DFT (r2SCAN) run on chalcopyrite MgN2Si finished: hydrostatic piezoelectric charge coefficient = 0.0 pC/N, maximum shear-mode piezoelectric charge coefficient = 10.2 pC/N, maximum thickness-shear electromechanical coupling coefficient k² = 6.2 %, piezoelectric sensing figure of merit of a clamped film = 14.1 GV/m